Computed values

Formula	Space group	Case	Functional	Remark	Result
GaN	P63mc	slip by 1/3[2-1-10] on (0001), in the shuffle set	PBEsol on r2SCAN geometries	not checked against measurements	unstable stacking energy, atoms relaxed laterally as well as along the fault normal 2263 mJ/m²
SiMe3(NMe2) adsorbed on bare Cu2O(111)	-	associative (non-dissociative) adsorption at 0.81 nm⁻²	RPBE-D3//r2SCAN+rVV10	not checked against measurements; the surface is metastable, as it has a lower form	adsorption energy, negative when adsorption is favourable -1.94 eV
Ni(2,4-pentanedionate)2 surface species on (111)-oriented nickel	-	acac: acetylacetonate	rev-vdW-DF2	-	nearest-neighbor distance from adsorbate Ni to surface Ni 2.50 Å; shortest C-Ni distance (adsorbate C, surface Ni) 2.01 Å; shortest O-Ni distance (adsorbate O, surface Ni) 1.99 Å; max. C-C bond length (adsorbate) 1.51 Å; r_max(Ni–O), adsorbate-internal bonds 1.92 Å; r_max(C–O), adsorbate-internal bonds 1.38 Å
Si(100) (2×1) reconstructed surface with every dimer atom capped by one H	-	reaction Hf(MeCp)2Me2 → Hf(MeCp)2Me* + Me* (opening one of the surface's Si-Si bonds; Hf(MeCp)2Me2 = dimethylbis(methylcyclopentadienyl)hafnium), cell footprint 1.18 nm²	optB88-vdW//r2SCAN+rVV10	r2SCAN+rVV10 missed its lab check on barriers; a lower path may exist; a structure isn't fully relaxed; crowded by its periodic images	ΔE‡ (from the adsorbed state) 1.77 eV; apparent barrier (transition state vs. separated reactants) 0.97 eV